EAM (force field) gives L12 titanium trialuminide (Pm-3m, cubic) (remark: without LO-TO splitting) a highest phonon wavenumber at q = 0 (without LO–TO splitting) of 290 cm^-1.
r²SCAN gives ScGa2AlN4 (P3m1) (-4.5% biaxial strain in the (0001) plane) an a of 3.095 Å, a c of 10.78 Å, a ρ_calc of 4.965 g/cm3, an average nearest-neighbour interatomic distance of 1.911 Å, a smallest first-neighbour distance of nitrogen of 1.869 Å and a longest N–X distance (X = first-shell neighbor) of 2.129 Å.
G0W0+BSE gives ordered TlCd₀.₅Zn₀.₅F₃ (Fm-3m, cubic) a binding energy of the lowest Q = 0 exciton of 0.861 eV and a n at 589 nm including e–h interaction of 1.883.
r²SCAN-L predicts that Ca₂PbSe₄Sr (P2/m, monoclinic) has a mean atomic volume of 28 Å³ per atom.
r²SCAN gives ordered Mg₀.₅Hg₀.₅S (I-42d, tetragonal) (remark: without LO-TO splitting) a highest phonon wavenumber at q = 0 (without LO–TO splitting) of 356 cm^-1.
DFT-LDA gives SiTi₃Zn₂Zr₃ (P-62m, hexagonal) a mean atomic volume of 17 Å³ per atom.
r²SCAN gives Ba4P2O (Cmce) a mean atomic volume of 32 Å³ per atom.
optB88-vdW predicts that Cu₂STe₃V (Cm, monoclinic) has a density of states within about 0.4 eV of the Fermi energy of 0.488 states/eV per atom.
r²SCAN predicts that Al₃Cu₃NbTa (P4mm, tetragonal) (-1.5% biaxial strain in the (001) plane) has a mean atomic volume of 14 Å³ per atom.
HSE gives Ba₃Ca₂F₆Sr (C2/m, monoclinic) a mixing energy relative to BaCaF₂ and BaSrF₂ in the R-3m structure of 1.541 meV/atom.
HSE predicts that Pd2CuSn4 (R-3m) (at 4 GPa) has a calculated band gap of 0.0 eV.
r²SCAN predicts that As₂BGa (P-4m2, tetragonal) (at 9 GPa) has an a of 3.562 Å, a c of 5.242 Å, a ρ_calc of 5.751 g/cm3, an average nearest-neighbour interatomic distance of 2.159 Å, a smallest first-neighbour distance of boron of 2.102 Å and a longest B–X distance (X = first-shell neighbor) of 2.102 Å.